DFT results

Formula  Case  Method  Remark  Thermochemical threshold energy at 0 K [eV]
gas-phase dissociative electron attachment e⁻ + GeMe2Br → GeMe2⁻ + Br  -  CCSD(T)//ωB97X-D3(BJ)  not checked against measurements  1.96
gas-phase dissociative electron attachment e⁻ + OsMe3 → OsMe2 + CH3⁻  -  PBE0-D3(BJ)//ωB97X-D3(BJ)  not checked against measurements  2.76
the gas-phase ion-pair formation e⁻ + Nb(SH)4 → Nb(SH)3⁺ + SH⁻ + e⁻  -  ωB97M-V//ωB97X-D3(BJ)  not checked against measurements  8.58
gas-phase dissociative ionization e⁻ + WF6(NHMe2) → WF6 + HNMe2⁺ + 2 e⁻  -  B2GP-PLYP-D3(BJ)//ωB97X-D3(BJ)  not checked against measurements  8.86
gas-phase dissociative electron attachment e⁻ + AlH2(NEt2) → AlH2⁻ + NEt2  -  CCSD(T)//ωB97X-D3(BJ)  not checked against measurements  2.96
gas-phase dissociative ionization e⁻ + Ge(OH)(Me-amd) → Ge(OH) + Me-amd⁺ (rearranged) + 2 e⁻  Me-amd: N,N'-dimethylacetamidinato  B2GP-PLYP-D3(BJ)//ωB97X-D3(BJ)  not checked against measurements  11.92
gas-phase electron-impact dissociative ionization e + HNCO → CO⁺ + NH + 2e  parent molecule: isocyanic acid  PBE0-D3(BJ)//ωB97X-D3(BJ)  -  18.03
gas-phase dissociative ionization e⁻ + Ti(OEt)4 → Ti(OEt)3⁺ + OEt + 2 e⁻  -  r²SCAN-D4//ωB97X-D3(BJ)  not checked against measurements; a structure keeps a stray imaginary mode  10.26
MnO + O⁻ channel of DEA to gaseous MnO₂  -  B2GP-PLYP-D3(BJ)//ωB97X-D3(BJ)  not checked against measurements; spin-contaminated  2.93
the gas-phase dissociative ionization e⁻ + InH2(NMe2) → InH(NMe2)⁺ + H + 2 e⁻  -  r²SCAN-D4//ωB97X-D3(BJ)  not checked against measurements  9.50
gas-phase dissociative electron attachment e⁻ + Ru(EtCp)Et → Ru(EtCp)⁻ + C2H5  -  ωB97M-V//ωB97X-D3(BJ)  not checked against measurements; a ground state's spin is unsure  2.75
appearance of F⁺ from gaseous CoF₃ under electron impact (co-products: CoF₂ + 2 e⁻)  -  CCSD(T)//ωB97X-D3(BJ)  not checked against measurements  20.44
gas-phase dissociative ionization e⁻ + Si(NMe2)(OEt) → Si(NMe2)⁺ + OEt + 2 e⁻  -  ωB97M-V//ωB97X-D3(BJ)  not checked against measurements; a structure keeps a stray imaginary mode  10.82
capture of a free electron by vapor-phase MoCl₂(NH₂) with dissociation to MoCl₂⁻ + NH₂  -  CCSD(T)//ωB97X-D3(BJ)  not checked against measurements  1.24
gas-phase dissociative ionization e⁻ + SnH2(OMe2) → SnH2 + Me2O⁺ + 2 e⁻  -  r²SCAN-D4//ωB97X-D3(BJ)  not checked against measurements  10.15
gas-phase dissociative electron attachment e⁻ + SbH2(tBu) → SbH(tBu) + H⁻  -  B2GP-PLYP-D3(BJ)//ωB97X-D3(BJ)  not checked against measurements  2.22